orthorhombic Sn$_{2}$BaS$_{5}$ (Pccn, No. 56); LAK; calculated minimum direct band gap 2.28 eV